Computed values

crystal; symmetry; system; theory; calculated direct gap E_g,dir [eV]
Ag1 Cd2 Ga1 O4; I-42m, tetragonal; (100) surface, 7.7 Å thick; hybrid DFT (HSE06); 1.858
HfSeH2; R-3m; -; TASK; 1.641